| Formula | Symmetry | Functional | Calculated bandgap energy [eV] |
|---|---|---|---|
| Ni5Pd2Pt5 | C2/m, No. 12 | HSE06 | 0.0 |
| C20H12Cd3N2O12 | P-1, No. 2 | HSE06 | 3.7 |
| Li2LaInO4 | I-42m, No. 121 | HSE06 | 4.7 |
| CrPTeS3 | C2/m, No. 12 | HSE06 | 1.6 |
| Cs2LiUCl6 | Fm-3m | HSE06 | 3.1 |
| Rb2TeSe4 | C2/m, No. 12 | GW (G0W0@r2SCAN) | 2.0 |
| K6LiFe24S26Cl | Pmm2, No. 25 | HSE06 | 1.5 |
| CdAl2I8 | C2/m, No. 12 | HSE06 | 3.3 |
| Rb4IrO4 | I4/m | HSE06 | 2.4 |
| C12H13N2O8V | P-1, No. 2 | HSE06 | 4.4 |
| BiAlRhO6 | P-31c, No. 163 | HSE06 | 0.5 |
| VFeCoRu | Pmmm, No. 47 | HSE06 | 0.0 |
| Sr2MgO2Cl2 | I4/mmm, No. 139 | HSE06 | 5.3 |
| KNa2CrF6 | P21/c | HSE06 | 6.0 |
| Ca2Zn3Sn6 | Cmcm | r²SCAN | 0.0 |
| TlPCl3 | P-1, No. 2 | HSE06 | 2.0 |